Computed values

1. wurtzite AlN (P63mc), Sc on Al's site next to interstitial N, charge +1, spin 1, about Cs symmetry, nucleus: Al with 4 N at 1.84 to 1.91 Å, 2.6 Å from the atom with the most spin, mean of 2 alike: r2SCAN on HSE06 geometries aluminum-27 nuclear quadrupole coupling eQV_zz/h 12.9 MHz, Voronoi spin population of the atom 0.032 electrons
2. A-La₂O₃, complex of a vacancy on the La sublattice and H in an interstitial position, charge -2, C1 but nearly Cs symmetry, local vibrational mode: the highest of 3, mainly a stretch of O-H: r²SCAN fraction of the mode's kinetic energy localized on the defect's H atom 0.94, mode kinetic energy fraction on O at 0.97 Å from the defect's H 0.06, angle between the c axis and the displacement of the defect H atom 73 deg
3. YAG (Y₃Al₅O₁₂) (Ia3̄d), Rh replacing Al, 16a site, CN = 6 (O), d_avg = 1.92 Å: r2SCAN with HSE06 band edges (remark: less sure for a partly filled d or f shell; the host's gap may be too narrow) E(+/2+) - E_VBM 1.05 eV, E_CBM - E(+/2+) 5.20 eV, E(0/+) - E_VBM 2.09 eV, E_CBM - E(0/+) 4.16 eV, E(-/0) - E_VBM 5.05 eV, E_CBM - E(-/0) 1.20 eV
4. WN (Pm-3m), V on W's site: r²SCAN net Bader charge of vanadium 1.47 e, V site moment, m(V) 0 μ_B, defect relaxation volume -3.0 Å^3, shortest vanadium-nitrogen distance 2.02 Å
5. AlH(CH₃) on Al/Rh-terminated RhAl(110) in the presence of preadsorbed rhodium (15.8 × 10¹⁴ atoms/cm²), periodic surface cell of 1.01 square nanometres: r2SCAN+rVV10//rev-vdW-DF2 (remark: the same calculation in rev-vdW-DF2 missed its lab check on clean surfaces; a bond is so stretched that an adsorbate may be little more than its pieces; a pose with a barely broken bond is lower; an adsorbed state may be short-lived) formation energy referenced to solid aluminum and CH₄ gas -2.08 eV, weakening of adsorption relative to the clean surface (positive if weaker) -0.53 eV
6. cubic ordered ZnSe₀.₂₅S₀.₇₅ (P4̄3m), Ni replacing Zn, ordered alloy, chemical potentials referenced to the elemental phases: r2SCAN with HSE06 band edges (remark: not checked against measurements) defect formation enthalpy with the Fermi energy at midgap 1.42 eV, stable charge state q at midgap E_F 0.00 e
7. 5-fold site on the GaF₃(011̄2) surface, top Ga atom (originally bonded to 5 F) carrying 2 NH2 (the surface has 2 F fewer), in-plane supercell area: 2.01 nm2: r2SCAN+rVV10 (remark: a state may be metastable) net Bader charge on the Ga atom 2.01 e, summed ligand Bader charge -0.83 e, displacement of the Ga atom toward the vacuum 0.21 Å, d_min(Ga–surface) 1.86 Å, N_b(Ga–surface), remaining 3
8. transfer of one hydrogen atom from HCOOH* to the surface, leaving HCOO*, on Ru(0001) initially covered with 1.3 Cp rings/nm², periodic surface cell of 1.59 square nanometres: r2SCAN+rVV10//rev-vdW-DF2 (remark: the same calculation in rev-vdW-DF2 missed its lab check on clean surfaces' barriers; any barrier to entering the layer is left out) transition-state level on the energy profile, with the gas-phase reactant as zero -0.81 eV
9. tetragonal Ta₄N₅ (I4/m), Osᵢ diffusion: RPBE on r2SCAN geometries (remark: not checked against measurements) diffusion barrier along [001] 3.61 eV, upper bound on the barrier to 3D long-range migration, E_m 3.94 eV, solution energy at the highest saddle point, relative to bulk Os 8.57 eV
10. TiN(100), clean surface, band of the N-Si stretch of Si bonded to three C and N (mixed with the Ti-N stretch of N bonded to Si and five Ti; motion of the slab's own bonds; one mode per cell) at the reacting site after the step SiMe3Cl → SiMe3* + Cl*, slab model with a cell area of 1.2 nm²: PBEsol (remark: not checked against measurements; the product may have lower forms) per-cell infrared absorption intensity for light polarized normal to the surface 19 km/mol
11. aqueous conversion of [Ge(C6H5O3)(OH)3(H2O)] (distorted octahedral, singlet, ligand bound by 1 carbonyl O and 1 phenolic O) to [Ge(C6H5O3)(OH)3] (trigonal bipyramidal, singlet, ligand bound by 1 carbonyl O and 1 phenolic O), balanced by liquid water; ligand, in any protonation state: maltolate: PBE0-D3(BJ)/SMD//B3LYP-D4 with no outer waters (remark: not checked against measurements) standard ΔG at 25 °C -22.4 kJ/mol
12. β-SiC, Ag replacing Si, spin magnetic moments of 2 and 3 μB in charge states +1 and 0, respectively: HSE06 mass-weighted structural difference ΔQ = (Σ m_i ΔR_i²)^½ between charge states +1 and 0 0.57 amu^½ Å, maximum atomic displacement between charge states +1 and 0 0.03 Å
13. ordered Hf₀.₅Zr₀.₅O₂ (Cmmm), Pt replacing Hf: r2SCAN with HSE06 band edges max. stable charge state q 2 e, lowest thermodynamically stable charge state -4 e
14. SiH₄ on Cp-precovered Mo(110) (2.3 Cp/nm²), periodic surface cell of 1.75 square nanometres: rev-vdW-DF2 (remark: an adsorbed state may be short-lived; it may split as it lands) net Bader charge of the adsorbate -0.74 e, adsorbate-induced work function change 0.18 eV, highest harmonic wavenumber of the adsorbate 2094 cm-1
15. monoclinic HfO₂, hafnium–oxygen divacancy, 3-coordinate O site, mean O–Hf bond length 2.08 Å, spin-only moments 1 μB (charge -1) and 0 μB (charge -2): r²SCAN (remark: one charge is never the lowest (negative U); such values missed their lab check) ħΩ (charge -1, -1/-2 configuration coordinate) 26 meV, lattice relaxation energy in charge state -2, starting from the relaxed structure of charge state -1 1.45 eV, Huang–Rhys factor S for relaxation in charge state -2 from the geometry of charge state -1 42, ħΩ (charge -2, -1/-2 configuration coordinate) 30 meV, luminescence band width at 0 K for capture of an electron by the defect with charge -1 0.58 eV
16. a-In-Ga-O (cation ratio In:Ga = 1:5), Ga atom (bonded to 4 O at 1.83 to 1.95 Å), quenched sample no. 7, free of defects: r2SCAN with semicore states (remark: such values missed their lab check; a learned potential made the glass) NQCC C_Q for Ga-71 27.8 MHz
17. PtAl2 (Fm-3m), interstitial O, having pushed one Pt off its site: r²SCAN (remark: another form has nearly the same energy) distance from the O defect atom to the nearest Pt site of the perfect lattice 1.12 Å
18. bare (111)-oriented palladium surface, ordered monolayer of the phosphonic acid C8H19O3P (R-PO(OH)2 → RPO3H* + ½ H2, R = octyl), molecular coverage 3.81 nm⁻², 1 per periodic cell: rev-vdW-DF2 (remark: this kind of calculation missed its lab check; r2SCAN+rVV10's magnetism here may be an artefact; such tilts were far too large; without spin, though the layer may be magnetic) tail-group tilt (from surface normal) 51 deg
19. MgO (Fm-3m), Li on Mg's site next to Li on Mg's site, charge 0, spin 1, about D2h symmetry: PBEsol on HSE06 geometries (remark: HSE06, which gave the structure, may spread the hole too far; not a gapped ground state in this method) total spin population on the Li atoms 0.00 electrons, total spin population on the Mg atoms -0.02 electrons, total spin population on the O atoms 2.03 electrons
20. thermal RuAl ALD on Al-terminated RuAl(100) with the β-diketonate precursor Ru(acac)3 pulsed before the co-reactant Al(C₂H₅)₃, doses: 10 Pa for 2 s then 100 Pa for 10 s, with 5 s purges, acac: acetylacetonate: a mean-field microkinetic model on rev-vdW-DF2 (worse than guessing on published processes) (remark: this model missed its lab check; the model has no sink for the precursor's carbon, so any that stays limits growth; saturation is unsure, as dense layers rebuild the surface; no growth of RuAl, with solid Al2O3 favoured; that may be false, as this functional puts deposition too far uphill; the co-reactant alone keeps depositing its own metal; not yet steady) net Ru growth per cycle at 200 °C 0.011 atoms/nm²
21. the reaction Si2Cl6* → 2 SiCl3* on Si-terminated TaSi2(10-12) precovered with 15.7 F per nm², 1.53 nm² cell: harmonic transition-state theory on r2SCAN+rVV10//rev-vdW-DF2 (remark: the same calculation in rev-vdW-DF2 missed its lab check on clean surfaces' barriers; the surface itself rearranges; the layer rearranges into a lower form than its reference; the layer has a lower arrangement that the search missed; the barrier may be far too high, as the path may not begin at the reactant's lowest pose; counts from the reactant's rearranged layer; the top may be too high, as its layer is in a higher form than the reactant's; the search may have missed a lower arrangement of the layer; may include a further rebuilding of the surface; may be too fast, as any rise to the separated fragments isn't counted; further bonds break past the saddle) log10 k_fwd (s⁻¹) at 200 °C -35.1, log10 k_fwd (s⁻¹) at 300 °C -26.8, log10 k_fwd (s⁻¹) at 400 °C -20.9
22. amorphous Ga-Zn oxide (Ga:Zn = 1:2), O atom (neighbours Ga at 1.89 Å (which has 4 O), Zn at 1.99 Å (4 O), Zn at 2.00 Å (4 O), Zn at 2.05 Å (4 O); 3.89 Å from the defect) at an O vacancy holding one H (charge +1; as H on metal; the missing O was bonded to 1 Ga and 3 Zn; nearest metals Ga at 1.8 Å, Zn at 2.3 Å, Zn at 2.4 Å, Zn at 2.5 Å and Zn at 3.6 Å): r²SCAN (remark: not checked against measurements; a learned potential made the glass; without the cell's charged background, about 0.2 eV higher per unit of positive charge; with the core hole its sign may differ) initial-state ΔBE(O 1s) vs. the O mean in the defect-free film 0.04 eV, initial-state ΔBE(O 1s) vs. the same atom without the defect -0.39 eV
23. aqueous ionization of [La(C₆H₄O₂)(H₂O)₆]⁺ to [La(C₆H₄O₂)(OH)(H₂O)₄] and H⁺ accompanied by H₂O loss, ligand, in any protonation state: catecholate: PBE0-D3(BJ)/SMD//B3LYP-D4 with 12 explicit outer waters (remark: the same calculation in ωB97M-V/SMD missed its lab check; the method's mean absolute error on like measurements is 2.2 log units) pK_a at 25 °C 9.6
24. the aqueous conversion of [La(C6H4O2)(OH)(H2O)4] (distorted pentagonal bipyramidal, singlet, ligand bound by 2 phenolic O) to [La(C6H4O2)(OH)(H2O)5] (dodecahedral, singlet, ligand bound by 2 phenolic O), balanced by liquid water; ligand, in any protonation state: catecholate: LC-ωPBE-D3(BJ)/SMD//B3LYP-D4 with no outer waters (remark: not checked against measurements) standard ΔG at 25 °C 14.0 kJ/mol